Computed values

| formula | space group | case | theory | result |
|---|---|---|---|---|
| Ge2V2O7 | C2/c | - | r²SCAN+U | percent change of axes for 1 percent of volume (a) 0.84; percent change of axes for 1 percent of volume (b) 0.06; percent change of axes for 1 percent of volume (c) 0.28 |
| MgHfN2 | I4_1/amd | p-type conduction | HSE06 with spin–orbit coupling | Seebeck coefficient at 300 K (doping 1e+18 per cm³) 473 μV/K; Seebeck coefficient at 300 K (doping 1e+19 per cm³) 279 μV/K; Seebeck coefficient at 300 K (doping 1e+20 per cm³) 113 μV/K; Seebeck coefficient at 300 K (doping 1e+21 per cm³) 44 μV/K |
| Ga2TeSeS | Cc | - | r²SCAN and r²SCAN+rVV10 | largest Pockels coefficient 4.64 pm/V; largest n3r 84.2 pm/V; largest n3r over the permittivity along the field 6.94 pm/V |
| cubic HfO2 | Fm-3m | holes | HSE06 with spin–orbit coupling | Seebeck coefficient at 300 K (doping 1e+18 per cm³) 622 μV/K; Seebeck coefficient at 300 K (doping 1e+19 per cm³) 425 μV/K; Seebeck coefficient at 300 K (doping 1e+20 per cm³) 232 μV/K; Seebeck coefficient at 300 K (doping 1e+21 per cm³) 81 μV/K |